{"compound": "C12H12EuNaO12", "space_group": "C2221", "method": "r²SCAN+rVV10", "onset of opposite-spin states below the top of the valence band [eV]": 0.00, "fully spin-polarised energy range at the bottom of the conduction band [eV]": 2.67}
{"compound": "Ba2Ag5BiS6", "space_group": "C2/m", "method": "r²SCAN", "band gap Eg neglecting spin-orbit coupling (r2SCAN) [eV]": 1.51}